At the harmonic transition-state theory on optB88-vdW//rev-vdW-DF2 level, the reaction between adsorbed acetylacetonate and adsorbed atomic oxygen forming CH3C(O)CHC(CH2)O* and OH* on Ir(100) (acac: acetylacetonate) (remark: the same calculation in rev-vdW-DF2 missed its lab check on barriers) shows a log10(kf/s⁻¹) at 200 °C, per site at unit coverages of 4.4, a log10(kf/s⁻¹) at 300 °C, per site at unit coverages of 5.8, a log10(kf/s⁻¹) at 400 °C, per site at unit coverages of 6.8 and a log10 of the site-normalized backward rate constant in s⁻¹ at unit coverages, 300 °C of 2.5.

According to harmonic transition-state theory on r2SCAN+rVV10//rev-vdW-DF2, the reaction Rh(acac)(cod)* → Rh(CH3C(O)CHC(CH2)O)(cod)* + H* on Rh(100) (acac: acetylacetonate, cod: 1,5-cyclooctadiene) (remark: the same calculation in rev-vdW-DF2 missed its lab check on barriers) has a 200 °C forward rate constant, log10(k/s⁻¹) of 8.8, a 300 °C forward rate constant, log10(k/s⁻¹) of 9.4, a 400 °C forward rate constant, log10(k/s⁻¹) of 9.9 and a log10 of the reaction probability per incident gas molecule at 300 °C of 0.0.